Q: What does r²SCAN give for Mg2TeO5 (Cmcm)?
A: The bulk modulus is 132 GPa.

Q: What does PBEsol give for Sc6MnBi2 (P-62m)?
A: The bulk modulus is 74 GPa.

Task: estimate the r²SCAN+U result for PaV3O6 (R3).
Answer: bulk modulus 165 GPa

Q: What does r²SCAN give for olivine-type Cd2GeO4 (Pnma)?
A: The bulk modulus is 116 GPa.

Q: What does r²SCAN+rVV10 give for BeCdGe2As4 (I-4)?
A: The bulk modulus is 70 GPa.

Task: estimate the r²SCAN+rVV10 result for Li2Sn2S3 (C2/m).
Answer: bulk modulus 22 GPa

Task: estimate the r²SCAN result for In2Zr3Te6 (C2/m).
Answer: bulk modulus 30 GPa

Task: estimate the r²SCAN result for Pr2Ga2Ge (Immm).
Answer: bulk modulus 66 GPa

Q: What does r²SCAN give for Li2ZnMnF6 (R3)?
A: The bulk modulus is 72 GPa.

Task: estimate the r²SCAN+rVV10 result for NaCdBi (Pnma).
Answer: bulk modulus 32 GPa

Task: estimate the r²SCAN result for Hf2GaSi (Amm2).
Answer: bulk modulus 146 GPa

Task: estimate the r²SCAN result for CaPt3O6 (Cmmm).
Answer: bulk modulus 207 GPa

Q: What does r²SCAN give for spinel MgSc2S4?
A: The bulk modulus is 76 GPa.

Q: What does r²SCAN give for Zr3Al2N (P4132)?
A: The bulk modulus is 149 GPa.

Task: estimate the r²SCAN+U result for EuGdCuO4 (I4mm).
Answer: bulk modulus 151 GPa

Q: What does r²SCAN give for Lu2Mo2C3 (C2/m)?
A: The bulk modulus is 173 GPa.

Q: What does r²SCAN give for TlPt2Se3 (P-3m1)?
A: The bulk modulus is 32 GPa.

Task: estimate the r²SCAN result for Hf3Ru2 (I4/mmm).
Answer: bulk modulus 179 GPa

Task: estimate the r²SCAN result for Pt2Cu3 (R-3m).
Answer: bulk modulus 207 GPa

Q: What does r²SCAN give for rock-salt SnTe (Fm-3m)?
A: The bulk modulus is 44 GPa.
Experiment gives SnTe (Fm-3m) a bulk modulus of 44.7 GPa (cubic, single crystal, 150 K, from single-crystal elastic constants).

Task: estimate the r²SCAN+rVV10 result for CdZnGe2P4 (I-4).
Answer: bulk modulus 81 GPa

Task: estimate the r²SCAN result for ErZnIn (P6_3/mmc).
Answer: bulk modulus 74 GPa

Task: estimate the r²SCAN result for TlV3O8 (P2_1/m).
Answer: bulk modulus 32 GPa

Q: What does r²SCAN+rVV10 give for Sc2SeS2 (Immm)?
A: The bulk modulus is 62 GPa.